First-principles data

r²SCAN predicts that V4La3SrO16 (space group P-4m2) has an electrons per atom (filled shells, La 5d) of 1.1, a band centre from the Fermi level (filled shells, La 5d) of -2.33 eV, an electrons per atom (filled shells, La 4f) of 0.2, a band centre from the Fermi level (filled shells, La 4f) of -1.42 eV, an electrons per atom (filled shells, V 3d) of 2.9 and a band centre from the Fermi level (filled shells, V 3d) of -2.75 eV. r²SCAN gives In6Cu6Zr (space group Immm) an electrons per atom (filled shells, Zr 4d) of 3.3, a band centre from the Fermi level (filled shells, Zr 4d) of -1.84 eV, an electrons per atom (filled shells, Cu 3d) of 9.7, a band centre from the Fermi level (filled shells, Cu 3d) of -3.40 eV, an electrons per atom (filled shells, In 5s) of 1.2 and a band centre from the Fermi level (filled shells, In 5s) of -6.10 eV.